DFT results

Within LDA, Ca2SnTe3 (Immm) is found to have an incompressibility of 46 GPa.